Simulation summary

[HSE06 hybrid DFT] strontium zinc hafnium sulfide Sr2ZnHfS5 (space group Cmc21, no. 36): theoretical band gap = 1.92 eV
[r2SCAN+U] copper ruthenium oxide CuRu3O12 (space group R3c, no. 161): net magnetic moment μ = 0.06 μB/atom